First-principles data

When a Ti atom (in C4H13N2OTi; bonded to O and 2 N, and to O of the surface) of the adsorbed product of the step O-Ti(NMe2)3* + OH → O-Ti(NMe2)2(OH)* + NMe2 (earlier: Ti(NMe2)4 binds at O-H and loses NMe2 as HNMe2) on hydroxylated anatase TiO₂(001) at a terminal OH coverage of 4.7 nm⁻² (areal coverage of 0.78 per square nanometer) is calculated with PBEsol ΔSCF on r²SCAN+rVV10 geometries (remark: its lab check passed, but had no case like this; the real surface's full reconstruction is left out; its calibration, in a metal, may not carry over; the product may have lower forms; less sure for a transition metal in a compound), the core-level Ti 2p3/2 binding energy (from the vacuum level of the adsorbate-free surface, calibrated to one measured line) is 461.17 eV.
When a surface Ti atom (bonded to 5 N, and to Si of the adsorbate; 0.1 Å below the adsorbate-free surface's top heavy atom) beside intact adsorbed SiI4 on bare TiN(100) (coverage 0.86 per nm²) is calculated with r²SCAN ΔSCF on r²SCAN+rVV10 geometries (remark: its lab check passed, but had no case like this; partly dissociated, with a bond stretched by over 18%; its calibration, in a metal, may not carry over; at best metastable, as a reacted form is lower), the core-level Ti 2p3/2 binding energy (from the Fermi level, calibrated to one measured line) is 454.65 eV.